DFT results

a free-standing (111) slab of monoclinic (P21/c) ZrO₂ with 6 cation layers (bare, doped with 1 La for Zr and 1 interstitial H per 49 Å² cell, dopants in the second cation layer) was studied in LDA on r2SCAN+rVV10 geometries (remark: not checked against measurements), where its solution energy E_sol referenced to h-La₂O₃, H₂O and m-ZrO₂ equals -0.339 eV per La and its change in vacuum-level discontinuity on dopant incorporation (surface near the dopants minus remote surface) equals 0.02 eV.